orthorhombic Br1 C1 N3 Pr2 (space group Cmmm) by r2SCAN meta-GGA -> first-neighbor distance r(C–N) 1.23 Å, first-neighbor distance r(Pr–N) 2.33 Å, first-neighbor distance r(Pr–Br) 3.22 Å
orthorhombic Sc1 Zn2 (space group Imma) by r2SCAN meta-GGA -> Zn–Zn nearest-neighbor distance 2.48 Å, first-neighbor distance r(Sc–Zn) 2.91 Å
DyCo2In (space group Pmma) by r2SCAN meta-GGA -> Co–Co nearest-neighbor distance 2.43 Å, first-neighbor distance r(Dy–Co) 2.70 Å, first-neighbor distance r(Co–In) 2.79 Å
monoclinic Ga4 La3 Ni7 (space group C2/m) by r2SCAN meta-GGA -> first-neighbor distance r(Ni–Ga) 2.43 Å, Ni–Ni nearest-neighbor distance 2.45 Å, first-neighbor distance r(La–Ni) 2.84 Å
rhombohedral Ba1 In1 Rh2 (space group R-3m) by r2SCAN meta-GGA -> first-neighbor distance r(Rh–In) 2.69 Å, first-neighbor distance r(Ba–Rh) 2.95 Å
monoclinic B2 S6 Sr3 (space group C2/m) by r2SCAN meta-GGA -> first-neighbor distance r(B–S) 1.80 Å, first-neighbor distance r(Sr–S) 2.95 Å
tetragonal Ge2 Sb1 Ti5 (space group I4/mcm) by r2SCAN meta-GGA -> first-neighbor distance r(Ti–Ge) 2.59 Å, first-neighbor distance r(Ti–Sb) 2.80 Å
trigonal C2 Cr1 In2 V3 (space group P3m1) by r2SCAN meta-GGA -> first-neighbor distance r(Cr–C) 1.99 Å, first-neighbor distance r(V–C) 2.03 Å, first-neighbor distance r(V–In) 2.91 Å
monoclinic Na1 Np2 Rb3 Se6 (space group C2/m) by r²SCAN+rVV10 -> first-neighbor distance r(Np–Se) 2.84 Å, first-neighbor distance r(Na–Se) 3.03 Å, first-neighbor distance r(Rb–Se) 3.33 Å
tetragonal Ag1 Ba5 Mg4 (space group P4/mmm) by r2SCAN meta-GGA -> first-neighbor distance r(Ba–Ag) 3.61 Å, first-neighbor distance r(Ba–Mg) 3.76 Å
NaLiMoF6 (space group C2/c) by r²SCAN+U -> first-neighbor distance r(Mo–F) 1.94 Å, first-neighbor distance r(Li–F) 1.95 Å, first-neighbor distance r(Na–F) 2.27 Å
orthorhombic In5 Rh6 Zn1 (space group Cmmm) by r2SCAN meta-GGA -> first-neighbor distance r(Rh–In) 2.70 Å, first-neighbor distance r(Rh–Zn) 2.71 Å
VCu3Au4 (space group Pmma) by r2SCAN meta-GGA -> first-neighbor distance r(Cu–Au) 2.69 Å, first-neighbor distance r(V–Au) 2.74 Å
ZrAgAuZn (space group F-43m) by r2SCAN meta-GGA -> first-neighbor distance r(Ag–Zn) 2.84 Å, first-neighbor distance r(Zr–Ag) 2.84 Å, first-neighbor distance r(Zr–Au) 2.84 Å
LaMg11Pt (space group C2/m) by r2SCAN meta-GGA -> first-neighbor distance r(Mg–Pt) 2.79 Å, Mg–Mg nearest-neighbor distance 2.84 Å, first-neighbor distance r(La–Mg) 3.55 Å
C16H24Cu3N2O22 (space group P-1) by r²SCAN+rVV10 -> first-neighbor distance r(H–O) 0.97 Å, first-neighbor distance r(H–C) 1.08 Å, first-neighbor distance r(N–O) 1.23 Å, first-neighbor distance r(C–O) 1.25 Å, C–C nearest-neighbor distance 1.38 Å, first-neighbor distance r(Cu–O) 1.91 Å